Computed values

Ca2CoNbO6 [P21/c]; r²SCAN+U shifted to the HSE06 gap; onset of direct absorption at 1 per μm 3.77 eV; calculated onset above band gap 0.20 eV; onset of direct absorption at 10 per μm 4.19 eV; direct absorption at 589 nm 0.00 per μm; efficiency of an ideal solar cell 0.5 μm thick by direct absorption 0.4 %